{"compound": "Be₃VN₃", "space_group": "P6̄m2", "method": "HSE", "calculated electronic band gap [eV]": 1.38}